Computed values

At the PBEsol level, the (1 0 0) facet of GaInAs₂ (space group Pmn2₁) (slab thickness = 12.4 Å) shows a surface formation energy of 0.49 J/m2. According to LDA, P substituting for Si (next to 1 C) in Si4CGe3 (space group R3m) (1 in 16) has a substitutional energy of 0.02 eV.